DFT results

## Ca2Ag3RuO6 [No. 12]
r²SCAN results
shear modulus: 29.7 GPa
Young's modulus: 81.2 GPa
Poisson ratio: 0.37
density: 5.58 g/cm³
hydrostatic bulk modulus: 95.5 GPa
universal anisotropy index: 4.6

## Ag5SbTe4 [No. 12]
r²SCAN+rVV10 results
shear modulus: 13.9 GPa
Young's modulus: 38.3 GPa
Poisson ratio: 0.38
density: 7.62 g/cm³
hydrostatic bulk modulus: 47.9 GPa
universal anisotropy index: 1.6